First-principles data

B$_{2}$GaN$_{4}$Sc (Amm2), uniaxial strain ε = -0.5% along [010] by PBEsol → a 2.866 Å, lattice parameter b 5.621 Å, length of lattice vector c 8.851 Å, ρ$_{calc}$ 4.480 g cm⁻³, average nearest-neighbour interatomic distance 1.713 Å, minimum first-shell distance around B 1.580 Å
CHfN$_{4}$Nb$_{3}$Zr (Imm2), biaxial ε$_{∥}$ = -2%, (001) plane by PBE → a 3.116 Å, lattice parameter b 4.374 Å, length of lattice vector c 16.39 Å, ρ$_{calc}$ 9.164 g cm⁻³, average nearest-neighbour interatomic distance 2.190 Å, minimum first-shell distance around C 2.187 Å
Ga$_{5}$In$_{3}$Se$_{5}$Te$_{3}$ (P3m1), biaxial ε$_{∥}$ = -1.5%, (0001) plane by PBE+D3(BJ) → a 3.919 Å, length of lattice vector c 33.23 Å, ρ$_{calc}$ 5.525 g cm⁻³, average nearest-neighbour interatomic distance 2.579 Å, minimum first-shell distance around Se 2.520 Å, maximum distance from Se to its first-shell neighbors 2.639 Å
CdCu$_{2}$MgO$_{4}$ (Pm), ordering with Pm symmetry, 62% of pairs unlike by PBEsol → a 5.281 Å, lattice parameter b 3.320 Å, length of lattice vector c 5.621 Å, ρ$_{calc}$ 5.556 g cm⁻³, average nearest-neighbour interatomic distance 1.967 Å